Computed values

According to DD-PBE0 on HSE06 geometries, an In_{Ga}-Li_{Ga} pair in beta-Ga2O3 (space group C2/m) (charge -1, spin 1/2, on the Ga site with 4 O at a mean 1.84 Å and the Ga site with 6 O at a mean 2.00 Å, about C1 symmetry, nucleus: Ga with 6 O at 1.92 to 2.07 Å, 1.98 Å from the atom with the most spin) has a spin-up minus spin-down electron count in the atom's Voronoi cell of -0.007 electrons.
At the PBEsol on r2SCAN geometries level, substitutional Zn on the W site in amorphous Ta40W35Si25 (mean over sites) (remark: not checked against measurements; a learned potential made the glass; only 2 sites gave a value) shows a formation energy of the substitutional atom, bulk Zn and W references of 0.30 eV.
At the LC-ωPBE-D3(BJ)/SMD//B3LYP-D4 level, the acid (H3O⁺) hydrolysis of the Sn–O bond of the Sn silicate cluster model SnF3–OSi(OH)3 in water (3 further explicit waters, etchant at 1 mol/L, hydrolysis) (remark: this method missed its lab check; the change with temperature is unreliable; the metal has fewer neighbors than in many solids, so may react far more easily than its film; the metal may hold too few waters; ωB97M-V's barriers on metals are below measured ones; forms with a further bridge, which can be much lower, were left out) shows a log10 of the per-bond transition state theory rate in s⁻¹ at 80 °C in 1 M etchant of 4.6 and a log10 of the per-bond transition state theory rate in s⁻¹ at 160 °C in 1 M etchant of 6.3.
At the PBEsol on HSE06 geometries level, a Si dangling bond (backed by three O) with added F (charge 0; 4.6 Å into the amorphous SiO2 from the interface; nearest its centre are F at 0.8 Å, Si at 0.8 Å and O at 2.0 Å) in a stack of (110)Si/SiO2 structure (remark: atoms' shifts narrowly missed their lab check; one small model of the interface) shows a defect-induced initial-state ΔE_B(Si 2p) for one atom at a distance of 3.5 Å from the defect center of 0.05 eV, a defect-induced initial-state ΔE_B(O 1s) for one atom at a distance of 3.7 Å from the defect center of 0.03 eV, a mean initial-state O 1s core-level shift (CLS) in binding energy due to the defect for 2 atoms at 3.8 Å from its centre of 0.00 eV, a defect-induced O 1s core-level binding energy shift (initial-state approximation, single atom at 3.9 Å from the defect centre, lower-valued of 2 groups there) of -0.08 eV, an initial-state O 1s BE shift due to the defect for the atom with the higher of 2 distinct values 3.9 Å from its center of -0.02 eV and a defect-induced initial-state ΔE_B(Si 2p) for one atom at a distance of 3.9 Å from the defect center of -0.03 eV.
According to r2SCAN+rVV10 on rescaled r2SCAN geometries, argon trapped by the titanium vacancy in TiC (space group Fm-3m) (remark: not checked against measurements; the lowest interstitial has a host atom off its site, which may take a high barrier to reach; the lone vacancy reconstructs, with host C displaced off the lattice sites) has a log₁₀ c_v for 50% Ar trapping at 100 °C (c_v in vacancies per host atom) of -65.3, a log₁₀ c_v for 50% Ar trapping at 400 °C (c_v in vacancies per host atom) of -36.0 and a log₁₀ c_v for 50% Ar trapping at 800 °C (c_v in vacancies per host atom) of -22.4.
At the r2SCAN+rVV10 level, a t-ZrO2 (101) slab in vacuum (P42/nmc, 6 cation layers) (indexed on a 3.6 × 3.6 × 5.2 Å cell, bare, doped with 2 Ga for Zr and 1 O vacancy per 45 Å² cell, dopants in the middle layers) (remark: not checked against measurements; the doped film is only metastable) shows a solution energy per Ga from beta-Ga2O3, precipitating monoclinic ZrO2 of 1.021 eV per Ga and a vacuum-level step change abs(ΔE_vac(doped) − ΔE_vac(undoped)) of 0.07 eV.
At the DFT (r2SCAN) level, a Ti_{Hf}-N_{i} pair in monoclinic HfO2 (charge +3) (remark: such values missed their lab check) shows an O 1s XPS binding energy shift from the pristine host (initial-state approximation, one atom 1.8 Å away from the defect center) of 1.19 eV, an O 1s XPS binding energy shift from the pristine host (initial-state approximation, one atom 2.0 Å away from the defect center) of 0.81 eV, an O 1s E_B(defective) − E_B(pristine), initial state only, single atom, 3rd highest value of 3 kinds of site at 2.1 Å from the defect centre of 0.85 eV, an initial-state O 1s core-level binding energy shift relative to the pristine crystal for an atom 2.1 Å from the defect center (2nd highest value among 3 inequivalent site types at that distance) of 2.40 eV, an initial-state ΔE_B(O 1s), defective minus perfect crystal, for a single atom 2.1 Å from the defect centre (highest signed value of 3 site types there) of 2.85 eV and an O 1s XPS binding energy shift from the pristine host (initial-state approximation, one atom 2.3 Å away from the defect center) of 2.56 eV.
According to DD-PBE0 on HSE06 geometries, Pd on Ga's site in wurtzite GaN (space group P63mc) (charge -1, spin 1, about Cs symmetry, nucleus: Ga with 4 N at 1.95 to 1.96 Å, 5.13 Å from the atom with the most spin) (remark: the isotropic part lacks core polarization) has an isotropic hyperfine parameter a(⁶⁹Ga) of 8.76 MHz and a ⁶⁹Ga anisotropic hyperfine parameter b (A∥ = a + 2b) of 0.79 MHz.
At the B3LYP-D4/C-PCM with no outer waters level, [Ti(C2H3O3)(OH)(H2O)4]²⁺(aq) (octahedral, singlet, ligand bound by 1 alcohol O, protonated at carboxyl O; ligand, in any protonation state: glycolate) shows a r(Ti–O), ligand alcohol of 1.765 Å, a Ti–O(hydroxide) bond distance of 1.785 Å, a d_min(Ti–OH2) of 2.044 Å and a max. titanium–water bond length r(Ti–O_w) of 2.140 Å.
At the rev-vdW-DF2//r2SCAN+rVV10 level, the reaction O-Fe(iPr-amd)* + NH3 → O-Fe(NH2)* + HiPr-amd (co-reactant's ligand exchange; following O-H* + Fe(iPr-amd)2 → O-Fe(iPr-amd)* + HiPr-amd; the grafted Fe is bonded to one O and one OH of the surface; iPr-amd = N,N'-diisopropylacetamidinato) on α-cristobalite SiO2(101) terminated by 4.9 non-geminal single silanol groups per nm² (1.63 nm² cell) (remark: r2SCAN+rVV10 missed its lab check on barriers) shows an activation barrier relative to the adsorbed state of 0.75 eV, an E_TS relative to separated reactants of -0.08 eV, a barrier for the back reaction of the adsorbed products of 0.25 eV and an overall energy barrier including desorption (largest rise from any state to a later one) of 1.78 eV.
According to transition-state theory on RPBE with PBEsol's prefactor, a single Mg atom adsorbed at the B step edge (triangular microfacet) of Rh(111) (remark: the same calculation in r2SCAN+rVV10 missed its lab check on barriers; only a scale, as the barrier is under 3 kT) has a k_terrace per path for hopping (T = 100 °C) of 2.3e+11 s⁻¹, a k_terrace per path for hopping (T = 250 °C) of 4.6e+11 s⁻¹ and a k_terrace per path for hopping (T = 400 °C) of 6.8e+11 s⁻¹.
At the DFT (r2SCAN) level, the recoil ejection of GeF2 from the surface of clean Ge(100)-p(2×2) buckled-dimer surface after addition of 6.3 HF per nm² (kick along the outward normal to the group GeF2 as a whole, which has 2 Ge-Ge bonds to the surface and whose Ge lies 3.38 Å below the highest atom, 1.28 nm² cell at 0 K) (remark: on a coarse k-mesh that may miss the band edges) shows a computed bandgap (E_g) of the slab model before recoil momentum is imparted of 1.47 eV.
At the DFT (r2SCAN) level, a Ga atom (bonded to 4 O; 3.75 Å from the defect) at an O vacancy (charge 0; the missing O was bonded to 2 In and 1 Ga; nearest metals Ga at 1.4 Å, In at 2.1 Å, In at 2.5 Å, Ga at 2.9 Å and Ga at 3.3 Å) in a-In-Ga-O (cation ratio In:Ga = 1:2) (remark: not checked against measurements; a learned potential made the glass; with the core hole its sign may differ) shows a Ga 1s XPS binding energy shift (initial-state approximation) referenced to the mean of all Ga sites in the defect-free film of -0.03 eV and an initial-state Ga 1s core-level shift (CLS) from the same atom's binding energy in the pristine structure of 0.08 eV.
According to ωB97M-V//ωB97X-D3(BJ), the gas-phase dissociation NiH(iPr-amd) → Ni(iPr-amd) + H (iPr-amd: N,N'-diisopropylacetamidinato) (remark: not checked against measurements) has a bond dissociation energy D_0 of 2.62 eV.
According to G₀W₀@r2SCAN + r2SCAN relaxation energies, the Zr_{Al} defect in ordered Ga0.875Al0.125As (space group F-43m) (an ordered alloy) (remark: spin-orbit coupling matters here, and is left out; less sure for a partly filled d or f shell; not converged with the cell's size; not checked against measurements) has a (+/0) CTL above the VBM of 1.29 eV.
According to optB88-vdW//rev-vdW-DF2, HCOOH* → CHOH* + O* on Ir(211) already carrying 12.8 × 10¹⁴ F adatoms/cm² (1.09 nm² cell) (remark: the same calculation in rev-vdW-DF2 missed its lab check on clean surfaces' barriers; the layer rearranges into a higher form than its reference, and a lower one may exist; the barrier may be too low, as DFT didn't follow the whole path) has an activation barrier relative to the adsorbed reactant of 2.44 eV, a reverse barrier height, E_b,rev, from products at infinite separation on the surface of 1.84 eV, an apparent activation energy relative to the gas-phase reactant of 1.26 eV and a ΔE_TS relative to the clean surface (gas-phase reference for both) of 1.73 eV.